Simulation summary

Calculations on the earliest first-order saddle point in the aqueous F⁻ cleavage of the Si-Si linkage of Si(SiH$_{3}$)F$_{2}$-SiH$_{3}$, a cluster representing silicon (6 further explicit waters, etchant at 1 mol/L, associative path; at this point: Si-F forms and Si-O forms) with B3LYP-D4/C-PCM yield a Si-Si distance (bond to the leaving group) of 2.367 Å and a magnitude of the imaginary frequency of 114 cm-1.